First-principles data

compound; space group; system; method; average DOS within approximately ±0.2 eV of the Fermi level [states/eV per atom]
ScW; P4/nmm, #129; (001) slab, 15.0 Å thick film; GGA-PBEsol; 0.782